Calculated properties

BeAl2S4 (I-42m) (at 300 K) was studied in DFT (r2SCAN), where its κL ∥ a (within one 100 nm grain) equals 12 W/(m K), its lattice thermal conductivity along the b axis within a single 100 nm grain equals 12 W/(m K) and its c-axis lattice thermal conductivity of a single 100 nm grain equals 13 W/(m K). Within DFT (r2SCAN), InAlTeO6 (P-31c) (at 600 K) is found to have a κL ∥ a (within one 100 nm grain) of 5.3 W/(m K), a lattice thermal conductivity along the b axis within a single 100 nm grain of 5.3 W/(m K) and a c-axis lattice thermal conductivity of a single 100 nm grain of 4.7 W/(m K). Pr2O2(CN2) (P-3m1) (at 300 K) was studied in DFT (r2SCAN), where its κL ∥ a (within one 100 nm grain) equals 7.7 W/(m K), its lattice thermal conductivity along the b axis within a single 100 nm grain equals 7.7 W/(m K) and its c-axis lattice thermal conductivity of a single 100 nm grain equals 3.5 W/(m K). Within r²SCAN+rVV10, MnGa2TeSe3 (P1) (at 600 K) is found to have a κL ∥ a (within one 100 nm grain) of 1.5 W/(m K), a lattice thermal conductivity along the b axis within a single 100 nm grain of 1.5 W/(m K) and a c-axis lattice thermal conductivity of a single 100 nm grain of 2.0 W/(m K). In2Ti2O7 (C2/m) (at 600 K) was studied in DFT (r2SCAN), where its κL ∥ a (within one 100 nm grain) equals 2.9 W/(m K), its lattice thermal conductivity along the b axis within a single 100 nm grain equals 2.3 W/(m K) and its c-axis lattice thermal conductivity of a single 100 nm grain equals 2.5 W/(m K). Within r²SCAN+rVV10, K3GeSe3 (C2/m) (at 300 K) is found to have a κL ∥ a (within one 100 nm grain) of 0.53 W/(m K), a lattice thermal conductivity along the b axis within a single 100 nm grain of 0.45 W/(m K) and a c-axis lattice thermal conductivity of a single 100 nm grain of 0.50 W/(m K). Within r²SCAN+U, InGa2MoO6 (C2/c) (at 600 K) is found to have a κL ∥ a (within one 100 nm grain) of 4.3 W/(m K), a lattice thermal conductivity along the b axis within a single 100 nm grain of 5.3 W/(m K) and a c-axis lattice thermal conductivity of a single 100 nm grain of 6.7 W/(m K). thallium jarosite (TlFe3(SO4)2(OH)6) (at 300 K) was studied in r²SCAN+U, where its κL ∥ a (within one 100 nm grain) equals 1.6 W/(m K), its lattice thermal conductivity along the b axis within a single 100 nm grain equals 1.6 W/(m K) and its c-axis lattice thermal conductivity of a single 100 nm grain equals 1.2 W/(m K). Within DFT (r2SCAN), gadolinium fluorosulfide (GdSF) (P4/nmm) (at 600 K) is found to have a κL ∥ a (within one 100 nm grain) of 2.2 W/(m K), a lattice thermal conductivity along the b axis within a single 100 nm grain of 2.2 W/(m K) and a c-axis lattice thermal conductivity of a single 100 nm grain of 1.8 W/(m K). Ba3Si4P6 (P2_1/m) (at 600 K) was studied in DFT (r2SCAN), where its κL ∥ a (within one 100 nm grain) equals 0.83 W/(m K), its lattice thermal conductivity along the b axis within a single 100 nm grain equals 0.53 W/(m K) and its c-axis lattice thermal conductivity of a single 100 nm grain equals 0.44 W/(m K). Within DFT (r2SCAN), Ba3Sc2O5Te (P4/mmm) (at 300 K) is found to have a κL ∥ a (within one 100 nm grain) of 3.7 W/(m K), a lattice thermal conductivity along the b axis within a single 100 nm grain of 3.7 W/(m K) and a c-axis lattice thermal conductivity of a single 100 nm grain of 1.3 W/(m K). Within r²SCAN+U, Mn3CrO8 (P63mc) (at 300 K) is found to have a κL ∥ a (within one 100 nm grain) of 11 W/(m K), a lattice thermal conductivity along the b axis within a single 100 nm grain of 11 W/(m K) and a c-axis lattice thermal conductivity of a single 100 nm grain of 9.7 W/(m K). Li2CaHfF8 (I-4) (at 600 K) was studied in DFT (r2SCAN), where its κL ∥ a (within one 100 nm grain) equals 1.9 W/(m K), its lattice thermal conductivity along the b axis within a single 100 nm grain equals 1.9 W/(m K) and its c-axis lattice thermal conductivity of a single 100 nm grain equals 1.9 W/(m K). strontium orthogermanate (Sr2GeO4) (Fddd) (at 600 K) was studied in DFT (r2SCAN), where its κL ∥ a (within one 100 nm grain) equals 2.0 W/(m K), its lattice thermal conductivity along the b axis within a single 100 nm grain equals 2.3 W/(m K) and its c-axis lattice thermal conductivity of a single 100 nm grain equals 2.1 W/(m K). Within DFT (r2SCAN), Na5Er4Si4O16F (I-4) (at 300 K) is found to have a κL ∥ a (within one 100 nm grain) of 1.5 W/(m K), a lattice thermal conductivity along the b axis within a single 100 nm grain of 1.5 W/(m K) and a c-axis lattice thermal conductivity of a single 100 nm grain of 1.9 W/(m K). Within DFT (r2SCAN), cobalt diphosphide (CoP2) (P2_1/c) (at 300 K) is found to have a κL ∥ a (within one 100 nm grain) of 27 W/(m K), a lattice thermal conductivity along the b axis within a single 100 nm grain of 34 W/(m K) and a c-axis lattice thermal conductivity of a single 100 nm grain of 30 W/(m K).